First-principles data

[PBEsol] orthorhombic Co2Si (space group Pnma), randomly distributed Si vacancies, 12.0 per 100 lattice sites, or 36% of the Si sites, begun with parallel moments (remark: the lattice partly rebuilt itself on relaxing; a cell changed shape, which a film might not allow; not fully relaxed): shortest distance from Si to the nearest Si = 2.44 Å, shortest distance from Si to the nearest Co = 2.15 Å, shortest distance from Co to the nearest Co = 2.21 Å